| formula | symmetry | system | functional | result |
|---|---|---|---|---|
| ZrTiS6 | Pm | - | r2SCAN+rVV10 | net magnetization 0.0 μB/atom |
| (110) orthorhombic LiLa4CuO8 surface | Cmmm, #65 | - | r²SCAN | IP 3.5 eV |
| monoclinic Cs3NaS2 | P2_1/m, #11 | temperature: 600, bands: hse06, carriers: electrons, doping: 19 | r2SCAN's bands fitted to HSE06's (with spin-orbit coupling) | E_g of the adopted band structure in HSE06 with spin-orbit interaction 3.43 eV |
| rhombohedral Cd5SeS4 | R3m, #160 | - | HSE | computed energy gap 1.7 eV |